Simulation summary

We ran r²SCAN on CaPb7Se8 [Fmm2] (close pair) and found that its shortest distance between the two Ca atoms is 4.336 Å. We ran r²SCAN on triclinic K8CaSe9 [#1] (near configuration) and found that its shortest distance between the two Ca atoms is 4.006 Å. We ran r²SCAN on tetragonal CaLa13Zr2 [#123] (distant pair) and found that its shortest distance between the two Ca atoms is 7.325 Å. When Ca2Mg25Sc18Ru9 [Cmmm] (middle pair) is calculated with r²SCAN, the shortest distance between the two Ca atoms is 4.566 Å.